Task: estimate the r²SCAN+rVV10 result for hexagonal BiNa2K4P [P-6m2, hexagonal].
Answer: first-neighbor distance r(Na–Bi) 3.15 Å, first-neighbor distance r(Na–P) 3.15 Å, shortest K–K bond length 3.29 Å and first-neighbor distance r(K–P) 3.43 Å

Q: What does r2SCAN give for trigonal TlCdIrH6 [P312, trigonal]?
A: The first-neighbor distance r(Ir–H) is 1.67 Å, the first-neighbor distance r(Cd–H) is 2.18 Å and the first-neighbor distance r(Tl–H) is 2.50 Å.

Task: estimate the r2SCAN result for Mg2AgAu3 [P4/mmm].
Answer: first-neighbor distance r(Mg–Au) 2.78 Å and first-neighbor distance r(Ag–Au) 2.87 Å

Task: estimate the r2SCAN result for rhombohedral CsRbB2F8 [R-3m, rhombohedral].
Answer: first-neighbor distance r(B–F) 1.40 Å, first-neighbor distance r(Rb–F) 2.86 Å and first-neighbor distance r(Cs–F) 3.22 Å

Task: estimate the r2SCAN result for tetragonal RuNi2La4 [I-42d, tetragonal].
Answer: first-neighbor distance r(La–Ru) 2.76 Å and first-neighbor distance r(La–Ni) 2.80 Å

Q: What does r2SCAN give for monoclinic La2TlIO8 [C2/m, monoclinic]?
A: The first-neighbor distance r(I–O) is 1.87 Å, the first-neighbor distance r(Tl–O) is 1.98 Å and the first-neighbor distance r(La–O) is 2.38 Å.

Task: estimate the r2SCAN result for La3Ru2Cu4 [C2/m].
Answer: shortest Cu–Cu bond length 2.41 Å, first-neighbor distance r(Ru–Cu) 2.45 Å, first-neighbor distance r(La–Ru) 3.06 Å and first-neighbor distance r(La–Cu) 3.09 Å

Q: What does r2SCAN give for tetragonal Cu2ZrSc [P4/mmm, tetragonal]?
A: The first-neighbor distance r(Sc–Cu) is 2.80 Å and the first-neighbor distance r(Zr–Cu) is 2.83 Å.

Q: What does r2SCAN give for tetragonal zinc thioaluminate [P-42m, tetragonal]?
A: The first-neighbor distance r(Al–S) is 2.27 Å and the first-neighbor distance r(Zn–S) is 2.34 Å.

Task: estimate the r2SCAN result for orthorhombic Cu3Pt3Sc2 [Pmmm, orthorhombic].
Answer: shortest Cu–Cu bond length 2.72 Å, first-neighbor distance r(Sc–Pt) 2.72 Å and first-neighbor distance r(Pt–Cu) 2.73 Å

Q: What does r2SCAN give for hexagonal RhHf6Sb2 [P-62m, hexagonal]?
A: The first-neighbor distance r(Hf–Rh) is 2.64 Å and the first-neighbor distance r(Hf–Sb) is 2.98 Å.

Q: What does r2SCAN give for Yb3OSF5 [Pm]?
A: The first-neighbor distance r(Yb–O) is 2.21 Å, the first-neighbor distance r(Yb–F) is 2.23 Å and the first-neighbor distance r(Yb–S) is 2.82 Å.

Q: What does r²SCAN+U+rVV10 give for orthorhombic CuAgLiBr4 [Imma, orthorhombic]?
A: The first-neighbor distance r(Cu–Br) is 2.43 Å, the first-neighbor distance r(Li–Br) is 2.54 Å and the first-neighbor distance r(Ag–Br) is 2.63 Å.

Q: What does r2SCAN give for CsCl-type InNi?
A: The first-neighbor distance r(Ni–In) is 2.70 Å.

Task: estimate the r2SCAN result for monoclinic InRuCe [C2/m, monoclinic].
Answer: first-neighbor distance r(Ce–Ru) 2.22 Å and first-neighbor distance r(Ru–In) 2.78 Å

Task: estimate the r²SCAN+rVV10 result for C6H6Cl2N2Pt [P21/c].
Answer: first-neighbor distance r(N–H) 1.03 Å, first-neighbor distance r(C–H) 1.08 Å, first-neighbor distance r(C–N) 1.29 Å, first-neighbor distance r(Pt–N) 1.96 Å, first-neighbor distance r(H–Cl) 2.22 Å and first-neighbor distance r(Pt–Cl) 2.29 Å

Task: estimate the r²SCAN+rVV10 result for C6H24Cl6N3Sb [P-1].
Answer: first-neighbor distance r(N–H) 1.03 Å, first-neighbor distance r(H–C) 1.09 Å, first-neighbor distance r(H–Cl) 2.17 Å and first-neighbor distance r(Sb–Cl) 2.41 Å

Q: What does r2SCAN give for monoclinic NpRb2CsF6 [C2/m, monoclinic]?
A: The first-neighbor distance r(Np–F) is 2.31 Å, the first-neighbor distance r(Rb–F) is 2.78 Å and the first-neighbor distance r(Cs–F) is 2.90 Å.

Task: estimate the r²SCAN+rVV10 result for triclinic C18H20Au2N8 [P-1, triclinic].
Answer: first-neighbor distance r(N–H) 1.03 Å, first-neighbor distance r(C–H) 1.08 Å, first-neighbor distance r(C–N) 1.16 Å, shortest C–C bond length 1.38 Å and first-neighbor distance r(Au–C) 1.97 Å

Q: What does r2SCAN give for tetragonal Zn2LaSr [P4/mmm, tetragonal]?
A: The first-neighbor distance r(La–Zn) is 3.30 Å and the first-neighbor distance r(Sr–Zn) is 3.30 Å.

Q: What does r²SCAN+rVV10 give for tetragonal Ca8Sb5As [I-4, tetragonal]?
A: The first-neighbor distance r(Ca–As) is 3.01 Å and the first-neighbor distance r(Ca–Sb) is 3.13 Å.

Task: estimate the r2SCAN result for trigonal Zn2GeF6 [P-31m, trigonal].
Answer: first-neighbor distance r(Zn–F) 2.03 Å and first-neighbor distance r(Ge–F) 2.26 Å

Q: What does r²SCAN+rVV10 give for triclinic C12H20N12Na2NiO18 [P-1, triclinic]?
A: The first-neighbor distance r(O–H) is 0.97 Å, the first-neighbor distance r(N–H) is 1.04 Å, the first-neighbor distance r(C–O) is 1.22 Å, the first-neighbor distance r(C–N) is 1.35 Å, the first-neighbor distance r(Ni–O) is 1.85 Å and the first-neighbor distance r(Na–O) is 2.29 Å.

Q: What does r2SCAN give for Y3RhPd [P-1]?
A: The first-neighbor distance r(Y–Rh) is 2.84 Å and the first-neighbor distance r(Y–Pd) is 2.87 Å.

Q: What does r2SCAN give for tetragonal Al3MgLa12 [P4/mmm, tetragonal]?
A: The first-neighbor distance r(La–Al) is 3.49 Å, the shortest La–La bond length is 3.49 Å and the first-neighbor distance r(La–Mg) is 3.56 Å.

Task: estimate the r2SCAN result for orthorhombic PtRhZr2 [Amm2, orthorhombic].
Answer: first-neighbor distance r(Zr–Rh) 2.67 Å and first-neighbor distance r(Zr–Pt) 2.77 Å

Q: What does r²SCAN+U give for tetragonal Mn2Ca2Si3O12 [I4_1/acd, tetragonal]?
A: The first-neighbor distance r(Si–O) is 1.62 Å, the first-neighbor distance r(Mn–O) is 1.89 Å and the first-neighbor distance r(Ca–O) is 2.29 Å.

Task: estimate the r²SCAN+rVV10 result for rhombohedral YK2RbCl6 [R3, rhombohedral].
Answer: first-neighbor distance r(Y–Cl) 2.64 Å, first-neighbor distance r(K–Cl) 3.04 Å and first-neighbor distance r(Rb–Cl) 3.14 Å

Task: estimate the r²SCAN+rVV10 result for trigonal Ga2MgBr2Cl6 [P-3, trigonal].
Answer: first-neighbor distance r(Ga–Cl) 2.23 Å, first-neighbor distance r(Ga–Br) 2.25 Å and first-neighbor distance r(Mg–Cl) 2.51 Å

Q: What does r2SCAN give for tetragonal Pa2KCs2O7 [I4/mmm, tetragonal]?
A: The first-neighbor distance r(Pa–O) is 2.02 Å, the first-neighbor distance r(K–O) is 3.05 Å and the first-neighbor distance r(Cs–O) is 3.14 Å.

Task: estimate the r2SCAN result for orthorhombic AlInLa2 [Imm2, orthorhombic].
Answer: first-neighbor distance r(In–Al) 2.79 Å, first-neighbor distance r(La–Al) 3.34 Å and first-neighbor distance r(La–In) 3.35 Å

Task: estimate the r²SCAN+rVV10 result for monoclinic Ag5Br6 [C2/m, monoclinic].
Answer: first-neighbor distance r(Ag–Br) 2.75 Å